First-principles data

LDA gives an Al_Ga center (14-fold site) in Ga3NiRh2 (P4/mmm, tetragonal) (on 1 of 12 sublattice sites) a near-Fermi-level density of states (DOS, window half-width ≈ 0.4 eV) of 0.460 states/eV per atom.